DFT results

Compound  System  Theory  Remark  ΔH(298 K) relative to separated reactants [kJ/mol]
reactant complex of the gas-phase oxidative addition Rh(MeCp) + CH3OH → RhH(CH3O)(MeCp)  triplet  r2SCAN-D4//ωB97X-D3(BJ)  not checked against measurements  -78.0